First-principles data

| formula | symmetry | system | functional | remark | ²⁹Si Fermi contact term [MHz] | A_dip(²⁹Si) (A∥ = A_iso + 2A_dip) [MHz] |
|---|---|---|---|---|---|---|
| 4H-SiC | P6₃mc | titanium–hydrogen defect pair (Ti_Si–Hᵢ), 4H polytype, charge 0, spin 1/2, on the quasi-cubic site of Si, about Cs symmetry, nucleus: Si with 4 C at 1.84 to 1.93 Å, 2.83 Å from the atom with the most spin | HSE | this charge is never the stable one; the isotropic part lacks core polarization | -44.5 | -1.23 |
| Si-I | - | bismuth–nitrogen defect pair (Bi_Si–Nᵢ), charge +1, spin 1/2, about Cs symmetry, nucleus: Si with 4 Si at 2.36 Å, 9.56 Å from the atom with the most spin | PBEsol on HSE06 geometries | sensitive to the k-mesh; the isotropic part lacks core polarization | -14.4 | -1.99 |
| low quartz (SiO₂) | - | gallium–sulfur defect pair (Ga_Si–S_O), charge +2, spin 1/2, about C1 symmetry, nucleus: Si with 3 O at 1.58 to 1.60 Å and 1 S at 2.35 Å, 2.35 Å from the atom with the most spin | PBEsol on HSE06 geometries | the isotropic part lacks core polarization | 18.9 | 0.66 |
| beta-Si₃N₄ | - | carbon–titanium defect pair (C_Si–Ti_Si), charge -3, spin 1/2, about C1 symmetry, nucleus: Si with 4 N at 1.67 to 1.76 Å, 3.03 Å from the atom with the most spin | r2SCAN on HSE06 geometries | the isotropic part lacks core polarization | -29.5 | -0.69 |
| zircon-type ZrSiO₄ | - | silicon-site vacancy (V_Si), charge 0, spin 1, about C1 symmetry, nucleus: Si with 4 O at 1.62 to 1.64 Å, 3.07 Å from the atom with the most spin | DD-PBE0 on HSE06 geometries | a lower, rearranged state exists; the state is in doubt; the isotropic part lacks core polarization | 0.46 | -0.41 |